Simulation summary

Compound; Case; Functional; Remark; Result
Zr(NEtMe)4 adsorbed on fluorinated wurtzite ZnO(10-10), with 11.9 F per nm²; coverage 0.50 per nm², intact; r2SCAN+rVV10; "the surface is metastable, as it has a lower form; a bond of the surface opens"; "adsorbate net charge from Bader analysis 0.45 e; change in vacuum level on adsorption -1.59 eV"
BCl3 on a distorted clean cubic TaN(100) surface; molecular adsorption, coverage 0.65 nm⁻²; rev-vdW-DF2; "distant slab atoms move, so it may depend on the cell's size; the thin slab distorts; the surface is metastable, as it has a lower form; a bond of the surface opens"; minimum Cl-Ta distance between adsorbate Cl and surface Ta 2.60 Å